{"compound": "ordered Mg0.5Zn0.5Sc2O4", "space_group": "#216", "system": "+2.4% [001] uniaxial strain", "method": "DFT (r2SCAN)", "mh* (harmonic average over directions) [m₀]": 1.204, "E_strain [meV per atom]": 3.425, "σ (uniaxial, tension positive) [GPa]": 4.063}
{"compound": "Mg4CdZnO6", "space_group": "#164", "system": "+2% [11-20] uniaxial strain", "method": "DFT (PBEsol)", "mh* (harmonic average over directions) [m₀]": 1.251, "E_strain [meV per atom]": 2.725, "σ (uniaxial, tension positive) [GPa]": 4.479}
{"compound": "La2PbS4", "space_group": "#122", "system": "-3% [110] uniaxial strain", "method": "DFT (PBE)", "mh* (harmonic average over directions) [m₀]": 0.770, "E_strain [meV per atom]": 3.719, "σ (uniaxial, tension positive) [GPa]": -1.600}
{"compound": "cubic barium dichloride", "system": "uniaxially strained by +1.5% along [001], zero transverse strain", "method": "DFT (r2SCAN)", "mh* (harmonic average over directions) [m₀]": 1.275}
{"compound": "Sc2TaBiO8", "space_group": "#82", "method": "DFT (r2SCAN)", "mh* (harmonic average over directions) [m₀]": 1.977}
{"compound": "ordered ZnIn0.5Al1.5O4", "space_group": "#166", "method": "DFT (r2SCAN)", "mh* (harmonic average over directions) [m₀]": 1.765}
{"compound": "ordered Rb0.5K0.5CaF3", "space_group": "#225", "system": "uniaxially strained by +3% along [001], zero transverse strain", "method": "DFT (r2SCAN)", "remark": "doubtful", "mh* (harmonic average over directions) [m₀]": 3.837, "E_strain [meV per atom]": 4.737}
{"compound": "α-tungstia", "space_group": "#129", "method": "DFT (PBE)", "remark": "doubtful", "mh* (harmonic average over directions) [m₀]": 1.606}